Relaxed structures from a DFT study of these cases:
- W on Ga's site with added H near the interface of amorphous SiO2 on amorphous InGaZnO4
- W on Ga's site near the interface of amorphous SiO2 on amorphous InGaZnO4

They can include metastable forms and reference structures, such as a clean host or a free molecule. Learned potentials proposed many of the starting structures, and made any amorphous part.

A periodic cell (Ga19HIn20O150Si35WZn20, charge +2, net moment 2 μB), relaxed in HSE06:
246
Lattice="11 0 0 0 11 0 0 0 26.3236" pbc="T T T"
O 6.875 4.551 0.043
Si 9.311 10.079 0.082
O 4.718 10.31 0.081
O 7.617 9.972 0.166
O 9.765 0.542 0.422
O 6.706 1.899 0.429
Zn 8.858 2.147 0.527
O 1.564 7.479 0.531
O 4.633 3.767 0.573
Zn 0.434 5.808 0.571
Ga 6.268 0.153 0.708
O 2.116 2.48 0.711
O 2.078 10.402 0.812
In 5.407 5.815 0.929
O 9.533 6.046 1.014
O 6.655 7.478 1.136
O 10 9.045 1.155
Zn 3.023 3.868 1.914
In 8.631 7.612 1.884
Ga 0.939 8.755 1.881
O 9.145 3.182 2.142
In 1.889 0.994 2.175
O 1.087 4.742 2.185
O 6.063 10.801 2.485
O 4.356 5.425 2.695
Zn 4.608 9.398 2.683
O 2.725 8.474 2.848
Ga 10.745 3.613 2.869
O 10.994 7.517 3.096
O 0.744 10.283 3.131
O 6.072 2.869 3.228
O 3.504 10.947 3.322
O 0.55 2.059 3.431
Zn 7.911 2.441 3.356
O 3.195 2.543 3.374
Zn 3.689 7.005 3.741
O 8.189 8.562 3.684
Ga 5.584 4.533 3.812
Zn 0.846 5.933 3.847
In 5.036 1.228 3.937
O 7.059 5.625 3.941
Zn 7.405 10.307 3.869
O 8.566 0.846 4.244
O 5.169 8.236 4.248
Ga 2.246 9.855 4.151
O 10.381 4.547 4.495
In 10.645 0.619 4.67
Zn 6.868 7.406 4.84
In 9.984 8.171 4.791
O 2.428 6.173 4.953
Ga 2.514 2.235 5.06
O 6.149 10.95 5.283
O 1.767 0.576 5.4
In 8.451 4.949 5.361
O 4.799 4.634 5.479
O 7.296 3.212 5.725
O 2.668 9.036 5.718
O 10.626 9.836 5.741
O 4.248 1.94 5.812
O 8.623 6.966 5.882
Zn 5.067 9.308 5.933
O 1.879 3.563 6.216
O 0.207 7.043 6.154
O 10.079 1.884 6.308
Zn 10.888 3.663 6.305
Ga 3.163 4.981 6.279
In 7.887 1.263 6.353
Ga 1.931 7.527 6.491
Ga 5.667 3.562 6.762
O 6.23 7.959 6.971
In 1.999 10.501 7.227
O 9.439 4.777 7.309
Ga 4.516 0.989 7.4
O 8.214 10.498 7.372
O 3.037 6.394 7.453
Ga 10.01 6.637 7.525
O 4.321 10.176 7.549
Zn 10.067 9.837 7.601
O 6.089 1.839 7.704
O 6.54 4.905 7.816
O 3.976 3.881 7.87
Ga 7.548 8.864 7.851
O 2.846 1.222 8.201
O 1.649 8.643 8.206
Zn 10.354 1.662 8.296
O 9.223 8.143 8.337
O 0.347 0.013 8.433
Ga 2.41 2.978 8.431
Zn 5.704 6.662 8.393
O 8.464 2.177 8.527
Ga 7.994 4.005 8.582
O 0.585 3.236 8.708
O 0.359 6.161 8.816
In 2.305 6.945 9.38
Ga 6.817 1.451 9.534
O 4.362 7.688 9.57
O 6.885 9.192 9.567
In 4.772 9.669 9.618
Zn 4.849 4.058 9.727
Ga 10.825 4.638 9.664
O 8.978 4.845 9.946
Zn 0.991 9.622 9.929
O 5.131 0.667 9.962
O 6.643 3.3 10.001
O 3.142 3.001 10.228
O 6.373 6.279 10.434
O 3.572 5.535 10.518
In 8.489 9.384 10.82
O 2.885 10.093 10.797
O 10.33 10.272 10.753
O 7.789 0.761 11.045
In 3.22 1.103 10.953
Ga 8.005 5.909 11.141
O 1.429 7.978 11.096
O 0.639 4.944 11.299
Ga 4.798 6.737 11.271
O 9.921 2.567 11.386
Zn 2.5 4.259 11.54
O 9.076 7.322 11.62
Ga 10.587 0.868 11.654
In 7.897 2.846 11.747
O 1.32 1.433 11.937
O 4.719 8.45 12.216
In 0.237 6.828 12.33
O 5.791 2.658 12.479
O 7.675 4.777 12.55
Zn 10.882 3.748 12.662
In 2.597 8.943 12.723
O 7.665 9.367 12.791
Zn 7.998 0.319 13.102
O 3.695 1.183 13.066
O 4.589 5.795 13.069
O 9.975 0.051 13.273
O 2.492 4.227 13.441
O 2.202 6.91 13.437
Si 5.19 1.559 13.508
O 6.01 0.149 13.574
O 10.323 5.449 13.617
Zn 8.67 7.84 13.574
O 10.54 8.398 13.63
W 5.793 9.185 13.589
In 6.021 4.376 13.756
O 8.261 2.121 13.863
Si 3.125 5.649 13.907
O 1.358 10.268 13.886
In 1.772 1.498 14
Si 10.787 9.911 14.121
O 10.924 2.577 14.187
O 6.695 7.785 14.535
O 3.939 9.268 14.526
O 5.318 2.49 14.848
Si 9.462 2.494 14.903
Si 9.823 5.388 15.148
O 8.708 6.604 15.327
O 9.107 3.983 15.454
O 6.405 5.264 15.489
O 3.481 5.643 15.489
O 10.173 9.999 15.622
H 5.641 2.225 15.732
Si 7.089 6.662 15.694
O 2.335 1.798 15.874
O 0.049 5.635 16.134
Si 3.997 9.634 16.129
O 9.583 1.498 16.158
O 5.276 10.63 16.243
O 7.773 10.722 16.574
Si 9.374 10.974 16.639
O 2.695 10.351 16.729
Si 3.587 5.111 17.022
O 4.37 8.356 17.007
O 4.326 3.685 17.082
O 6.77 7.257 17.142
Si 2.449 0.91 17.188
Si 6.391 0.169 17.28
O 6.146 1.792 17.315
O 2.093 4.975 17.628
Si 0.557 5.473 17.65
Si 5.335 7.427 17.906
Si 4.841 2.511 18.042
O 4.502 6.055 17.976
O 1.146 1.009 18.113
O 3.701 1.379 18.125
O 9.887 10.725 18.134
O 0.478 6.952 18.296
O 10.596 4.46 18.464
O 6.28 10.596 18.769
Si 10.861 0.684 19.011
O 10.002 2.02 19.301
O 5.748 8.084 19.324
O 5.313 3.068 19.469
O 2.515 8.036 19.617
Si 1.058 7.333 19.743
Si 10.316 3.527 19.76
Si 5.773 9.6 19.939
O 4.237 9.894 20.336
O 0.306 10.977 20.374
O 3.093 4.024 20.459
O 0.076 8.36 20.505
O 1.234 5.974 20.582
O 0.637 3.451 20.678
Si 4.665 3.845 20.723
O 9.091 4.096 20.668
O 5.262 5.34 20.891
Si 3.242 8.753 20.883
Si 1.721 4.54 21.114
Si 0.546 9.694 21.309
O 6.637 9.799 21.27
O 3.993 7.604 21.746
O 2.098 9.502 21.734
O 4.916 2.997 22.065
Si 4.982 6.38 22.098
Si 8.786 3.963 22.252
O 7.505 3.025 22.509
O 6.425 6.971 22.461
O 1.88 4.696 22.706
O 10.739 9.869 22.669
O 8.852 8.045 22.835
Si 6.686 10.369 22.806
O 6.021 0.837 22.913
Si 6.086 2.432 23.018
O 10.126 3.436 22.981
O 8.5 5.412 22.963
O 8.263 10.601 23.116
Si 7.827 6.871 23.211
O 4.338 5.528 23.339
Si 9.379 9.482 23.397
Si 2.891 5.027 23.907
O 6.023 9.37 23.863
O 5.788 2.909 24.539
Si 10.534 3.457 24.549
O 0.688 2.36 24.81
O 2.941 3.66 24.788
O 2.354 6.31 24.755
O 7.576 6.899 24.825
O 9.677 9.419 24.974
O 2.93 0.89 25.12
O 2.827 9.061 25.077
O 10.86 4.938 25.166
O 9.092 3.196 25.288
Si 2.196 2.34 25.414
In 6.191 8.434 25.628
In 8.69 5.277 25.661
Si 2.754 7.555 25.712
Si 3.126 10.453 25.892
Si 5.944 3.221 26.112
O 4.31 7.271 26.187

A periodic cell (Ga19HIn20O150Si35WZn20, charge +1, net moment 1 μB), relaxed in HSE06:
246
Lattice="11 0 0 0 11 0 0 0 26.3236" pbc="T T T"
Si 9.315 10.098 0.101
O 7.627 9.994 0.178
O 6.723 1.92 0.391
O 9.779 0.554 0.466
Zn 8.845 2.152 0.533
O 4.653 3.772 0.543
O 1.531 7.507 0.5
Zn 0.43 5.808 0.564
Ga 6.255 0.18 0.669
O 2.143 2.519 0.684
O 2.174 10.478 0.779
In 5.374 5.814 0.885
O 9.524 6.03 0.989
O 6.647 7.452 1.073
O 9.98 9.026 1.149
In 8.599 7.586 1.849
Zn 2.962 3.886 1.933
Ga 0.863 8.698 1.904
In 1.843 1.011 2.137
O 9.032 3.227 2.131
O 1.018 4.741 2.186
O 5.947 10.804 2.417
O 4.254 5.431 2.634
Zn 4.503 9.416 2.667
Ga 10.652 3.617 2.839
O 2.623 8.47 2.835
O 10.911 7.472 3.087
O 0.669 10.271 3.065
O 5.933 2.86 3.155
O 0.434 2.033 3.328
O 3.417 10.942 3.343
O 3.079 2.535 3.385
Zn 7.79 2.499 3.36
O 8.112 8.567 3.61
Zn 3.588 7.003 3.72
Ga 5.476 4.525 3.756
Zn 7.329 10.311 3.752
O 6.934 5.632 3.871
Zn 0.743 5.894 3.896
In 4.931 1.238 3.951
O 8.483 0.85 4.143
Ga 2.137 9.868 4.144
O 5.059 8.247 4.199
O 10.287 4.515 4.479
In 10.546 0.61 4.581
Zn 6.772 7.429 4.773
In 9.887 8.154 4.76
O 2.356 6.144 4.949
Ga 2.405 2.191 5.081
O 6.103 10.945 5.178
In 8.346 4.957 5.3
O 1.618 0.539 5.372
O 4.673 4.57 5.42
O 7.227 3.199 5.556
O 2.486 9.012 5.693
O 10.467 9.843 5.682
O 4.093 1.871 5.841
O 8.518 6.955 5.78
Zn 5.018 9.386 5.876
O 0.136 6.986 6.099
In 7.814 1.234 6.244
O 1.734 3.555 6.172
O 9.995 1.809 6.279
Zn 10.744 3.611 6.319
Ga 3.05 4.915 6.261
Ga 1.854 7.488 6.482
Ga 5.578 3.514 6.67
O 6.132 7.974 6.838
In 1.815 10.445 7.233
O 9.321 4.798 7.268
O 3.099 6.401 7.406
O 7.984 10.486 7.367
Ga 4.335 0.982 7.547
O 6.002 1.818 7.457
Ga 9.954 6.608 7.486
Zn 9.829 9.87 7.502
O 4.13 10.142 7.463
O 6.396 4.926 7.665
O 3.828 3.85 7.862
Zn 5.232 6.607 7.935
Ga 7.43 8.781 7.881
O 2.574 1.202 8.158
O 9.152 8.107 8.21
O 1.51 8.56 8.184
Zn 10.209 1.614 8.325
O 8.351 2.254 8.376
Ga 2.262 2.966 8.46
Ga 7.844 4.08 8.539
O 0.131 10.897 8.479
O 0.431 3.21 8.689
O 0.329 6.106 8.765
Ga 6.677 1.441 9.201
In 2.249 6.953 9.403
O 4.888 0.746 9.516
O 4.35 7.575 9.478
O 6.713 9.099 9.532
In 4.691 9.618 9.523
Ga 10.707 4.635 9.65
O 6.478 3.255 9.828
Zn 4.712 4.073 9.782
O 8.872 4.772 9.942
Zn 0.392 9.366 9.874
O 3 2.97 10.242
O 3.441 5.534 10.592
O 7.48 0.687 10.652
O 6.344 5.931 10.685
In 3.079 1.03 10.921
O 3.097 10.005 10.873
O 9.99 10.183 10.93
O 1.304 7.999 11.049
Ga 4.818 6.704 11.193
In 7.888 9.679 11.188
O 0.432 4.854 11.335
Ga 7.984 5.695 11.375
O 9.724 2.304 11.473
In 7.699 2.589 11.488
Zn 2.278 4.234 11.526
O 9.084 7.062 11.842
Ga 10.516 0.698 11.866
O 1.248 1.339 11.981
O 4.817 8.298 12.212
In 0.207 6.808 12.376
O 5.915 2.58 12.534
Zn 10.253 3.799 12.634
O 8.051 4.335 12.672
In 2.701 8.913 12.692
O 3.689 1.202 12.97
O 4.598 5.71 13.129
O 6.093 0.079 13.338
O 2.235 6.827 13.342
O 2.514 4.131 13.444
Si 5.198 1.462 13.486
W 6.063 9.105 13.503
O 9.933 10.961 13.537
H 5.263 6.251 13.641
Zn 8.715 7.85 13.572
O 10.468 5.431 13.772
O 10.575 8.335 13.772
O 1.449 10.136 13.831
In 1.915 1.966 13.934
Si 3.117 5.572 13.913
O 10.906 2.659 14.133
O 6.363 7.21 14.196
Si 10.924 9.834 14.247
Zn 8.05 0.203 14.319
In 6.739 3.565 14.337
O 7.643 9.289 14.405
O 8.304 2.093 14.466
O 4.26 9.327 14.454
O 5.327 2.134 14.916
Si 9.707 2.551 15.193
Si 9.894 5.487 15.254
O 8.642 6.573 15.263
O 3.424 5.678 15.491
Si 7.006 6.517 15.54
O 6.495 5.032 15.63
O 9.316 4.043 15.717
O 10.478 9.988 15.82
O 2.175 2.023 15.913
Si 4.222 9.771 16.048
O 0.057 5.917 16.246
O 5.589 10.614 16.276
O 10.077 1.535 16.378
O 2.906 10.58 16.446
O 8.078 10.961 16.583
Si 9.71 0.012 16.799
O 6.674 7.337 16.878
O 4.401 3.773 17.044
Si 3.608 5.16 17.02
O 4.324 8.499 17.016
Si 2.566 1.041 17.099
Si 6.629 0.288 17.304
O 6.393 1.879 17.443
O 2.12 5.039 17.659
Si 0.618 5.631 17.718
Si 5.342 7.524 17.796
Si 5.007 2.592 17.943
O 4.505 6.16 17.931
O 3.872 1.45 17.981
O 1.386 0.922 18.197
O 10.083 10.732 18.326
O 0.601 7.098 18.386
O 10.635 4.621 18.514
O 6.566 10.62 18.762
Si 0.085 0.753 19.111
O 5.878 8.13 19.203
O 10.216 2.107 19.272
O 5.374 3.171 19.408
O 2.665 8.168 19.654
Si 10.398 3.623 19.764
Si 1.211 7.478 19.811
Si 5.968 9.62 19.876
O 4.446 9.967 20.311
O 3.156 4.1 20.429
O 0.48 0.157 20.546
O 1.381 6.117 20.647
O 0.256 8.522 20.579
O 0.696 3.599 20.703
Si 4.729 3.9 20.676
O 9.128 4.108 20.66
O 5.323 5.391 20.897
Si 3.425 8.873 20.902
Si 1.817 4.648 21.116
O 6.819 9.751 21.229
Si 0.741 9.829 21.414
O 4.14 7.698 21.762
O 2.31 9.646 21.779
O 4.967 3.018 22.005
Si 5.082 6.434 22.104
Si 8.838 3.998 22.248
O 6.545 6.992 22.437
O 7.536 3.099 22.52
O 1.973 4.741 22.706
Si 6.832 10.386 22.739
O 6.137 0.846 22.79
O 8.984 8.088 22.826
O 10.922 9.907 22.78
Si 6.126 2.439 22.963
O 10.164 3.437 22.973
O 8.605 5.457 22.964
O 8.409 10.652 23.047
Si 7.94 6.927 23.202
O 4.419 5.603 23.356
Si 9.502 9.527 23.401
O 6.181 9.401 23.815
Si 2.965 5.089 23.909
O 5.777 2.851 24.494
Si 10.573 3.469 24.541
O 2.383 6.362 24.732
O 0.745 2.39 24.779
O 2.995 3.72 24.787
O 7.663 6.96 24.808
O 2.812 9.105 25.043
O 9.702 9.467 24.99
O 2.983 0.951 25.062
O 10.888 4.956 25.148
O 9.141 3.192 25.29
Si 2.249 2.391 25.39
In 8.704 5.277 25.622
In 6.213 8.468 25.595
Si 2.743 7.61 25.701
Si 3.166 10.507 25.83
Si 5.947 3.227 26.054
O 6.857 4.58 26.247
O 4.295 7.329 26.192
O 4.776 10.329 26.25

A periodic cell (Ga19HIn20O150Si35WZn20, charge +1, net moment 1 μB), relaxed in HSE06:
246
Lattice="11 0 0 0 11 0 0 0 26.3236" pbc="T T T"
O 4.751 10.328 0.015
Si 9.31 10.096 0.082
O 7.62 9.982 0.165
O 9.754 0.563 0.417
O 6.715 1.915 0.404
O 4.646 3.774 0.549
O 1.554 7.505 0.509
Zn 8.845 2.169 0.565
Zn 0.438 5.817 0.565
Ga 6.271 0.174 0.698
O 2.162 2.516 0.707
O 2.124 10.459 0.802
In 5.394 5.813 0.899
O 9.534 6.057 0.987
O 6.653 7.466 1.103
O 9.994 9.056 1.153
In 8.62 7.611 1.865
Ga 0.918 8.743 1.889
Zn 3.009 3.883 1.955
In 1.897 1.024 2.177
O 9.064 3.238 2.16
O 1.057 4.752 2.178
O 6.04 10.803 2.461
O 4.33 5.422 2.668
Zn 4.598 9.411 2.683
Ga 10.695 3.63 2.848
O 2.705 8.481 2.823
O 10.971 7.51 3.086
O 0.733 10.274 3.114
O 5.999 2.857 3.195
O 0.456 2.034 3.313
O 3.497 10.955 3.335
Zn 7.861 2.509 3.432
O 3.134 2.552 3.429
Zn 3.656 7.007 3.722
O 8.162 8.557 3.652
Ga 5.557 4.528 3.796
Zn 7.408 10.315 3.821
O 7.023 5.628 3.934
Zn 0.813 5.927 3.867
In 5.026 1.219 3.995
Ga 2.231 9.859 4.134
O 8.55 0.86 4.221
O 5.127 8.237 4.224
O 10.361 4.55 4.488
In 10.634 0.635 4.626
Zn 6.827 7.41 4.828
In 9.956 8.187 4.771
O 2.418 6.156 4.935
Ga 2.544 2.219 5.149
O 6.165 10.908 5.242
O 1.723 0.58 5.392
In 8.422 4.966 5.38
O 4.773 4.593 5.466
O 7.308 3.198 5.599
O 2.592 9.034 5.698
O 10.494 9.877 5.727
O 4.235 1.888 5.893
O 8.601 6.979 5.854
Zn 5.048 9.337 5.91
O 0.189 7.048 6.114
In 7.931 1.268 6.32
O 10.116 1.882 6.288
O 1.875 3.572 6.262
Zn 10.876 3.679 6.296
Ga 3.155 4.987 6.276
Ga 1.901 7.53 6.495
Ga 5.668 3.541 6.743
O 6.193 7.935 6.901
In 1.97 10.509 7.232
O 9.464 4.799 7.303
O 3.009 6.393 7.441
Ga 9.995 6.659 7.495
O 4.229 10.166 7.496
O 8.106 10.544 7.478
Ga 4.502 0.993 7.609
O 6.141 1.842 7.573
Zn 9.986 9.893 7.599
O 6.592 4.908 7.722
Ga 7.51 8.828 7.806
O 4.013 3.903 7.917
O 2.745 1.262 8.209
O 1.615 8.643 8.199
Zn 10.396 1.697 8.311
O 9.204 8.164 8.266
O 8.512 2.216 8.433
Zn 5.65 6.614 8.356
Ga 2.416 3.04 8.463
O 0.302 10.996 8.459
Ga 7.973 4.01 8.625
O 0.585 3.285 8.766
O 0.336 6.215 8.803
Ga 6.867 1.389 9.337
In 2.279 6.966 9.386
O 4.355 7.606 9.542
O 6.791 8.999 9.508
O 5.052 0.674 9.613
Ga 10.761 4.716 9.636
In 4.733 9.6 9.553
Zn 4.897 4.056 9.837
O 6.674 3.2 9.929
O 8.926 4.931 9.95
Zn 0.873 9.581 9.934
O 3.168 2.999 10.262
O 6.165 5.928 10.459
O 3.351 5.562 10.586
O 2.901 10.054 10.719
O 7.672 0.557 10.789
In 8.305 9.488 10.826
O 10.247 10.204 10.841
In 3.136 1.067 10.903
O 1.379 7.982 11.123
Ga 7.835 5.794 11.249
O 0.494 4.917 11.334
Ga 4.693 6.628 11.331
O 9.731 2.401 11.422
Zn 2.339 4.2 11.526
O 8.66 7.398 11.709
Ga 10.533 0.779 11.8
In 7.719 2.516 11.786
O 1.252 1.454 11.922
H 6.669 9.194 12.04
O 5.713 2.452 12.317
O 4.636 8.29 12.255
In 0.349 6.78 12.448
Zn 10.478 3.776 12.57
O 7.644 4.526 12.576
In 2.641 8.951 12.681
O 3.609 1.035 12.989
O 4.562 5.502 13.038
O 2.261 6.786 13.408
O 9.893 10.947 13.389
O 5.993 0.06 13.453
Si 5.112 1.446 13.459
O 2.407 4.085 13.463
O 10.209 5.484 13.632
Zn 8.696 7.75 13.633
W 5.909 9.048 13.585
O 10.551 8.32 13.675
O 1.388 10.17 13.793
In 1.884 1.922 13.936
In 5.989 4.086 13.887
Si 3.143 5.498 13.892
O 8.244 2.085 14.089
O 10.871 2.657 14.098
Si 10.851 9.843 14.148
Zn 7.955 0.214 14.184
O 7.656 9.308 14.166
O 6.278 7.31 14.342
O 4.127 9.255 14.52
O 5.149 2.368 14.751
Si 9.532 2.528 14.998
Si 9.76 5.431 15.186
O 8.569 6.581 15.302
O 3.468 5.582 15.469
O 9.179 3.995 15.587
O 6.453 5.004 15.607
Si 6.923 6.497 15.607
O 10.362 9.975 15.706
O 2.133 1.954 15.909
O 10.99 5.79 16.137
Si 4.106 9.713 16.107
O 9.854 1.512 16.207
O 5.458 10.596 16.247
O 2.784 10.499 16.524
O 7.949 10.875 16.499
Si 9.577 10.995 16.683
Si 3.566 5.096 17.013
O 6.637 7.264 16.988
Si 2.487 0.997 17.122
O 4.351 3.713 17.076
O 4.289 8.457 17.076
Si 6.538 0.219 17.271
O 6.312 1.804 17.425
O 2.052 4.973 17.583
Si 0.547 5.554 17.631
Si 5.281 7.458 17.862
O 3.799 1.395 17.999
Si 4.95 2.527 17.96
O 4.421 6.104 17.957
O 1.285 0.942 18.194
O 9.981 10.739 18.206
O 0.545 7.028 18.292
O 10.57 4.568 18.465
O 6.492 10.522 18.719
Si 10.96 0.725 19.058
O 10.101 2.079 19.254
O 5.797 8.059 19.278
O 5.331 3.095 19.427
O 2.594 8.111 19.595
Si 10.338 3.592 19.737
Si 1.142 7.408 19.73
Si 5.891 9.579 19.882
O 4.36 9.933 20.28
O 3.116 4.047 20.44
O 0.326 0.075 20.475
O 0.172 8.443 20.498
O 1.319 6.054 20.574
O 0.651 3.545 20.661
Si 4.692 3.859 20.68
O 9.101 4.103 20.665
Si 3.339 8.825 20.849
O 5.279 5.358 20.869
Si 1.763 4.602 21.093
O 6.732 9.758 21.235
Si 0.635 9.755 21.339
O 4.062 7.66 21.72
O 2.207 9.596 21.702
O 4.946 3.007 22.025
Si 5.021 6.408 22.069
Si 8.813 3.973 22.252
O 6.477 6.971 22.428
O 7.526 3.05 22.516
O 1.908 4.738 22.687
O 10.847 9.836 22.722
O 6.086 0.833 22.832
O 8.91 8.052 22.823
Si 6.768 10.369 22.755
Si 6.105 2.428 22.981
O 10.146 3.432 22.984
O 8.544 5.425 22.969
O 8.348 10.615 23.055
Si 7.869 6.89 23.199
O 4.362 5.574 23.319
Si 9.443 9.487 23.39
O 6.114 9.382 23.828
Si 2.914 5.074 23.888
O 5.777 2.869 24.508
Si 10.556 3.466 24.554
O 2.365 6.357 24.725
O 0.724 2.384 24.813
O 2.961 3.709 24.774
O 7.603 6.928 24.807
O 9.683 9.438 24.976
O 2.967 0.936 25.098
O 2.826 9.1 25.065
O 10.879 4.956 25.152
O 9.126 3.201 25.307
Si 2.235 2.383 25.411
In 8.699 5.284 25.635
In 6.201 8.457 25.61
Si 2.752 7.594 25.699
Si 3.15 10.495 25.872
Si 5.945 3.224 26.073
O 4.306 7.301 26.176
O 6.866 4.568 26.288

A periodic cell (Ga19HIn20O150Si35WZn20), relaxed in HSE06:
246
Lattice="11 0 0 0 11 0 0 0 26.3236" pbc="T T T"
Si 9.301 10.095 0.087
O 7.612 9.988 0.171
O 9.752 0.563 0.403
O 6.704 1.916 0.382
Zn 8.83 2.163 0.549
O 4.635 3.776 0.531
O 1.536 7.516 0.507
Zn 0.421 5.82 0.573
Ga 6.252 0.176 0.69
O 2.149 2.523 0.691
O 2.175 10.488 0.787
In 5.37 5.814 0.896
O 9.517 6.054 0.984
O 6.644 7.454 1.071
O 9.977 9.05 1.153
In 8.597 7.607 1.856
Ga 0.891 8.71 1.921
Zn 2.962 3.89 1.958
O 9.023 3.236 2.141
In 1.874 1.017 2.164
O 1.018 4.743 2.175
O 5.979 10.788 2.441
O 4.277 5.421 2.648
Zn 4.544 9.405 2.733
Ga 10.654 3.617 2.84
O 2.662 8.474 2.849
O 10.929 7.479 3.08
O 0.707 10.272 3.074
O 5.94 2.847 3.16
O 0.412 2.017 3.289
O 3.078 2.539 3.411
Zn 7.807 2.515 3.413
O 3.448 10.945 3.361
O 8.121 8.57 3.62
Zn 3.612 6.997 3.744
Ga 5.504 4.517 3.776
Zn 7.356 10.316 3.812
O 6.966 5.618 3.888
Zn 0.756 5.899 3.901
In 4.974 1.219 3.989
O 8.501 0.86 4.183
Ga 2.162 9.873 4.171
O 5.09 8.22 4.255
O 10.314 4.516 4.481
In 10.574 0.628 4.603
Zn 6.792 7.404 4.825
In 9.895 8.157 4.757
O 2.376 6.128 4.931
Ga 2.476 2.194 5.132
O 6.112 10.911 5.222
In 8.374 4.96 5.345
O 1.658 0.553 5.388
O 4.711 4.575 5.441
O 7.256 3.196 5.546
O 2.533 9.007 5.711
O 10.544 9.835 5.653
O 8.527 6.965 5.786
O 4.161 1.863 5.867
Zn 5.047 9.327 5.952
O 0.133 6.989 6.08
O 1.803 3.551 6.229
In 7.863 1.28 6.303
O 10.047 1.843 6.285
Zn 10.808 3.64 6.333
Ga 3.097 4.96 6.282
Ga 1.83 7.506 6.503
Ga 5.622 3.555 6.719
O 6.201 7.963 6.952
O 9.396 4.802 7.271
In 1.9 10.466 7.26
O 8.116 10.5 7.3
O 2.931 6.366 7.442
O 6.07 1.867 7.531
Ga 9.995 6.617 7.511
Zn 9.949 9.872 7.486
O 4.173 10.161 7.5
Ga 4.428 0.996 7.59
O 6.554 4.931 7.659
O 3.921 3.856 7.869
Ga 7.514 8.864 7.874
O 2.655 1.227 8.168
O 9.213 8.138 8.208
O 1.501 8.598 8.188
Zn 10.271 1.636 8.332
O 8.412 2.241 8.412
Ga 2.313 2.993 8.429
Zn 5.731 6.638 8.402
O 0.202 10.941 8.477
Ga 7.924 4.053 8.6
O 0.485 3.238 8.687
O 0.335 6.163 8.799
Ga 6.726 1.54 9.352
In 2.304 6.971 9.402
O 4.359 7.605 9.511
O 6.769 9.211 9.51
O 4.963 0.759 9.56
In 4.724 9.62 9.556
Ga 10.772 4.662 9.656
Zn 4.747 4.018 9.773
O 6.559 3.346 9.896
O 8.945 4.835 9.944
Zn 0.398 9.355 9.861
O 3.03 2.964 10.227
O 6.407 6.204 10.428
O 3.528 5.505 10.534
O 7.566 0.803 10.796
O 9.954 10.209 10.837
In 3.107 1.041 10.908
O 3.106 10.019 10.863
O 1.332 8.025 11.043
In 7.873 9.759 11.208
O 0.587 4.89 11.293
Ga 7.986 5.79 11.279
Ga 4.842 6.635 11.294
O 9.781 2.419 11.476
Zn 2.445 4.234 11.563
Ga 10.463 0.724 11.771
In 7.755 2.631 11.823
O 9.141 7.103 11.8
O 1.223 1.275 11.911
O 4.806 8.296 12.202
O 5.71 2.491 12.321
In 0.248 6.802 12.348
Zn 10.735 3.706 12.616
O 7.599 4.568 12.604
H 6.964 7.851 12.6
In 2.736 8.958 12.693
O 3.646 1.038 12.984
O 4.622 5.597 13.033
O 2.306 6.906 13.316
O 6.074 0.06 13.407
Si 5.159 1.432 13.445
O 9.937 10.938 13.44
O 2.444 4.213 13.457
W 6.087 8.991 13.496
Zn 8.761 7.806 13.585
O 10.396 5.385 13.669
O 10.641 8.324 13.752
In 5.936 4.096 13.901
Si 3.169 5.612 13.854
O 1.438 10.214 13.881
In 1.813 1.482 13.97
O 8.319 2.091 14.116
O 10.971 2.565 14.145
Zn 7.969 0.239 14.247
Si 10.885 9.842 14.212
O 7.726 9.314 14.313
O 4.241 9.333 14.436
O 6.138 7.425 14.628
O 5.235 2.313 14.765
Si 9.611 2.517 15.021
Si 9.813 5.427 15.16
O 8.573 6.54 15.183
O 3.48 5.694 15.448
O 9.279 3.986 15.612
O 6.473 4.987 15.61
Si 6.959 6.479 15.649
O 10.416 9.99 15.774
O 2.168 1.831 15.901
Si 4.237 9.699 16.042
O 10.955 5.896 16.175
O 5.518 10.671 16.223
O 9.91 1.524 16.261
O 7.993 10.916 16.545
O 2.897 10.416 16.557
Si 9.617 0.013 16.734
O 4.32 3.745 17.03
Si 3.578 5.161 16.976
O 4.502 8.441 16.988
Si 2.557 0.914 17.132
O 6.806 7.108 17.132
Si 6.566 0.277 17.276
O 6.347 1.865 17.431
O 2.063 5.047 17.558
Si 0.557 5.622 17.632
Si 4.96 2.577 17.917
Si 5.394 7.43 17.866
O 3.849 1.407 17.99
O 4.446 6.128 17.955
O 1.367 0.841 18.224
O 0.559 7.087 18.319
O 10.009 10.748 18.262
O 10.603 4.621 18.479
O 6.497 10.567 18.72
Si 0.022 0.726 19.078
O 10.198 2.107 19.222
O 5.828 8.085 19.291
O 5.329 3.164 19.383
O 2.616 8.166 19.603
Si 10.373 3.62 19.724
Si 1.167 7.46 19.746
Si 5.917 9.607 19.876
O 4.394 9.964 20.303
O 3.123 4.084 20.438
O 0.351 0.124 20.529
O 0.201 8.489 20.526
O 9.108 4.088 20.64
O 1.352 6.107 20.592
O 0.663 3.595 20.679
Si 4.701 3.892 20.657
O 5.289 5.386 20.873
Si 3.367 8.861 20.862
Si 1.779 4.648 21.097
O 6.773 9.785 21.222
Si 0.668 9.794 21.374
O 4.072 7.684 21.732
O 2.242 9.634 21.727
O 4.961 3.016 21.989
Si 5.031 6.433 22.074
Si 8.821 3.987 22.228
O 6.488 6.995 22.424
O 7.531 3.071 22.505
O 1.919 4.768 22.69
Si 6.798 10.387 22.743
O 6.105 0.847 22.822
O 8.927 8.074 22.809
O 10.879 9.853 22.76
O 8.557 5.448 22.925
Si 6.111 2.444 22.961
O 10.146 3.448 22.974
O 8.377 10.641 23.049
Si 7.886 6.909 23.183
O 4.373 5.598 23.326
Si 9.459 9.502 23.394
O 6.152 9.389 23.809
Si 2.922 5.097 23.892
O 5.771 2.883 24.485
Si 10.552 3.48 24.544
O 2.362 6.374 24.727
O 0.723 2.401 24.794
O 2.961 3.728 24.768
O 7.619 6.936 24.79
O 2.812 9.114 25.049
O 9.67 9.432 24.982
O 2.966 0.957 25.062
O 10.869 4.969 25.145
O 9.122 3.205 25.296
Si 2.232 2.398 25.398
In 8.687 5.287 25.632
In 6.195 8.47 25.598
Si 2.739 7.615 25.701
Si 3.163 10.517 25.838
Si 5.935 3.23 26.056
O 4.292 7.321 26.179
O 6.852 4.575 26.27
O 4.773 10.343 26.251
